Computed values

When BaHf2O6Sr in Imm2 is calculated with r2SCAN, the lowest ω_opt(Γ) (< 0 if imaginary) is 26.07 1/cm, the mean high-frequency relative permittivity is 4.213 and the directionally averaged long-wavelength refractive index is 2.052.
We ran MEAM (force field) on Co3Fe2Ni5 in P4/mmm and found that its lowest ω_opt(Γ) (< 0 if imaginary) is 87.69 1/cm.
We ran GFN1-xTB (tight binding) on S3SeW2 in P-3m1 (ε_biax = +2.4% in the (0001) plane) and found that its lowest ω_opt(Γ) (< 0 if imaginary) is 15.61 1/cm.
When CdFMgN in P3m1 is calculated with PET-OMat-S (machine-learned potential), the lowest ω_opt(Γ) (< 0 if imaginary) is 70.40 1/cm.
We ran PET-OMAD-S (machine-learned potential) on Al2In in I4/mmm and found that its lowest ω_opt(Γ) (< 0 if imaginary) is 35.39 1/cm.
When SnPb6Ge7 in C2 is calculated with PET-OMat-S (machine-learned potential), the lowest ω_opt(Γ) (< 0 if imaginary) is 36.18 1/cm.
When GaIn3Se4 in P3m1 is calculated with PET-OMAD-S+D3(BJ) (machine-learned potential), the lowest ω_opt(Γ) (< 0 if imaginary) is 13.57 1/cm.
When ZrGeO4 in I-4m2 is calculated with LDA, the lowest ω_opt(Γ) (< 0 if imaginary) is 159.2 1/cm.
When a sheet of InI is calculated with PBE, the lowest ω_opt(Γ) (< 0 if imaginary) is 25.92 1/cm.
We ran SevenNet-0 (machine-learned potential) on F6In2Si in Fm-3m and found that its lowest ω_opt(Γ) (< 0 if imaginary) is 10.71 1/cm.
When Cu2GaO4Sc in P-3m1 is calculated with r2SCAN, the lowest ω_opt(Γ) (< 0 if imaginary) is 50.67 1/cm.
When N2RuZr in R-3m (ε_biax = -1% in the (0001) plane) is calculated with PBE, the lowest ω_opt(Γ) (< 0 if imaginary) is -33.54 1/cm.
When Mg2STe in P3m1 is calculated with PBE+D3(BJ), the lowest ω_opt(Γ) (< 0 if imaginary) is 59.16 1/cm.
We ran MACE-MPA-0 (machine-learned potential) on Ag2O2Sr in I41/amd and found that its lowest ω_opt(Γ) (< 0 if imaginary) is 12.62 1/cm.
We ran r2SCAN on O2Sn in P6222 (in the unit cell of TiO2) and found that its lowest ω_opt(Γ) (< 0 if imaginary) is -163.3 1/cm and its mean high-frequency relative permittivity is 2.872. In the lab, unstrained O2Sn (rutile, P42/mnm) shows an electronic permittivity of 4 (directional average).
We ran MACE-MPA-0 (machine-learned potential) on MoN2Ti in Pmm2 and found that its lowest ω_opt(Γ) (< 0 if imaginary) is 195.2 1/cm.
We ran PBE on SnWO5 in I4mm and found that its lowest ω_opt(Γ) (< 0 if imaginary) is -154.7 1/cm.
We ran RPBE on Pb2SSe in R-3m ([1-100], [0001] shear strain component = +1.5%) and found that its lowest ω_opt(Γ) (< 0 if imaginary) is 30.80 1/cm.
We ran PBE+D3 on Sb2Te3 in R-3m (external pressure of 6 GPa) and found that its lowest ω_opt(Γ) (< 0 if imaginary) is 67.77 1/cm.
We ran PET-OMat-S (machine-learned potential) on KGaBr3 in R3c and found that its lowest ω_opt(Γ) (< 0 if imaginary) is -116.8 1/cm.
We ran SevenNet-0+D3(BJ) (machine-learned potential) on HfPtS4 in P2/m (ε_biax = +1.5% in the (100) plane) and found that its lowest ω_opt(Γ) (< 0 if imaginary) is 43.27 1/cm.
When ferroselite (FeSe2) is calculated with PET-MAD-S 1.6 (machine-learned potential), the lowest ω_opt(Γ) (< 0 if imaginary) is 146.9 1/cm.
We ran r²SCAN+D3(BJ)-ATM on Mo4Se5Te3 in Pm (ε_biax = -1% in the (001) plane) and found that its lowest ω_opt(Γ) (< 0 if imaginary) is 22.21 1/cm.
We ran PBE on MgS in P3m1 (+2% equibiaxial strain in (0001), other strain components zero) and found that its lowest ω_opt(Γ) (< 0 if imaginary) is 37.31 1/cm, its mean high-frequency relative permittivity is 4.039, its directionally averaged long-wavelength refractive index is 2.010 and its double refraction (ne − no) is 0.001. In the lab, unstrained MgS (B1, Fm-3m) shows a refractive index of 2.271 (at 589 nm). In the lab, unstrained MgS (rock-salt, Fm-3m) shows an electronic permittivity of 5.11.